Computed values

Compound; Case; Theory; Bader charge of the reacting O atom at the transition state [e]; Bader charge of the reacting H atom at the transition state [e]; Bader charge of the reacting C atom at the transition state [e]
OH-covered m-HfO2(-111) (terminal hydroxyls: 2.3 nm⁻², bridging hydroxyls: 2.3 nm⁻²); "reaction Ru(tmm)(CO)3 → RuC7H6O3* (in which the surface's O-H bond parts; Ru(tmm)(CO)3 = tricarbonyl(trimethylenemethane)ruthenium) at a full inhibitor layer of (dimethylamino)trimethylsilane (bound by SiMe3(NMe2) + H* → SiC3H9* + C2H7N; 3.1 per nm²), lateral cell area: 1.31 nm²"; r2SCAN+rVV10; -1.24; 0.64; 1.16